Calculated properties

Crystal	Symmetry	System	Method	Remark	Result
PdSeO₃	C2/m, #12	holes	r2SCAN + SOC	The undoped crystal's own electrons and holes change the coefficient by 10 μV/K or more up to 10¹⁸ per cm³ at 600 K and up to 10¹⁹ at 900 K, and the second set's often at heavier doping and lower temperature too. Those values, of which some even have their sign reversed, hang on the gap, and on giving electrons and holes the same relaxation time. r2SCAN usually makes a gap too narrow. HSE06 gives these bands a gap of 2.18 eV	thermopower at 900 K for a doping level of 1e+18 cm⁻³ -98 uV/K; thermopower at 900 K for a doping level of 1e+19 cm⁻³ 230 uV/K; thermopower at 900 K for a doping level of 1e+20 cm⁻³ 368 uV/K; thermopower at 900 K for a doping level of 1e+21 cm⁻³ 181 uV/K
ZnGaAlO₄	Imma, #74	electrons	r2SCAN + SOC	-	thermopower at 900 K for a doping level of 1e+18 cm⁻³ -489 uV/K; thermopower at 900 K for a doping level of 1e+19 cm⁻³ -294 uV/K; thermopower at 900 K for a doping level of 1e+20 cm⁻³ -122 uV/K
CdBe₄Te₅	I4̄m2, #119	electrons	r2SCAN + SOC	-	thermopower at 900 K for a doping level of 1e+18 cm⁻³ -678 uV/K; thermopower at 900 K for a doping level of 1e+19 cm⁻³ -480 uV/K; thermopower at 900 K for a doping level of 1e+20 cm⁻³ -289 uV/K; thermopower at 900 K for a doping level of 1e+21 cm⁻³ -120 uV/K
HgSnSe	P3m1	holes	r2SCAN + SOC	The undoped crystal's own electrons and holes change the coefficient by 10 μV/K or more up to 10²⁰ per cm³ at 300 K, up to 10²¹ at 600 K and up to 10²¹ at 900 K, and the second set's often at heavier doping and lower temperature too. Those values, of which some even have their sign reversed, hang on the overlap, and on giving electrons and holes the same relaxation time. r2SCAN can close a real gap. HSE06 gives these bands no gap	thermopower at 900 K for a doping level of 1e+18 cm⁻³ -33 uV/K; thermopower at 900 K for a doping level of 1e+19 cm⁻³ -32 uV/K; thermopower at 900 K for a doping level of 1e+20 cm⁻³ -23 uV/K; thermopower at 900 K for a doping level of 1e+21 cm⁻³ 44 uV/K
NaAlF₄	Cmcm, #63	holes	HSE06 + SOC	-	thermopower at 900 K for a doping level of 1e+18 cm⁻³ 845 uV/K; thermopower at 900 K for a doping level of 1e+19 cm⁻³ 646 uV/K; thermopower at 900 K for a doping level of 1e+20 cm⁻³ 448 uV/K; thermopower at 900 K for a doping level of 1e+21 cm⁻³ 250 uV/K
MgMoO₄	I4₁/amd, #141	holes	HSE06 + SOC	-	thermopower at 900 K for a doping level of 1e+18 cm⁻³ 897 uV/K; thermopower at 900 K for a doping level of 1e+19 cm⁻³ 699 uV/K; thermopower at 900 K for a doping level of 1e+20 cm⁻³ 500 uV/K; thermopower at 900 K for a doping level of 1e+21 cm⁻³ 302 uV/K
Ag₃PO₄	C2/c, #15	holes	HSE06 + SOC	-	thermopower at 900 K for a doping level of 1e+18 cm⁻³ 740 uV/K; thermopower at 900 K for a doping level of 1e+19 cm⁻³ 542 uV/K; thermopower at 900 K for a doping level of 1e+20 cm⁻³ 344 uV/K; thermopower at 900 K for a doping level of 1e+21 cm⁻³ 150 uV/K
CaAs₃	P1̄, #2	holes	r2SCAN + SOC	The undoped crystal's own electrons and holes change the coefficient by 10 μV/K or more up to 10¹⁹ per cm³ at 300 K, up to 10²⁰ at 600 K and up to 10²⁰ at 900 K, and the second set's often at heavier doping and lower temperature too. Those values, of which some even have their sign reversed, hang on the overlap, and on giving electrons and holes the same relaxation time. r2SCAN can close a real gap	thermopower at 900 K for a doping level of 1e+18 cm⁻³ -18 uV/K; thermopower at 900 K for a doping level of 1e+19 cm⁻³ -7 uV/K; thermopower at 900 K for a doping level of 1e+20 cm⁻³ 83 uV/K; thermopower at 900 K for a doping level of 1e+21 cm⁻³ 83 uV/K